PBEsol predicts that the O adatom on the (111) surface of Ir in No. 225 (step-bound O* with 2 Ir of the edge row in its first shell, 1 O* per 8.1 Å of close-packed B step (triangular microfacet), unreconstructed vicinal (332), 12.5 Å terraces) (remark: converged only to about 0.04 eV) has a WF shift vs. the pristine surface of 0.20 eV. PBEsol gives the F adatom on the (100) surface of TiN in No. 225 (unreconstructed vicinal (501) surface, steps along [010], terrace width 10.5 Å, one F per 8.4 Å of step length, F at a mid-terrace site coordinated to 1 terrace Ti) (remark: converged only to about 0.04 eV) a WF shift vs. the pristine surface of 0.69 eV.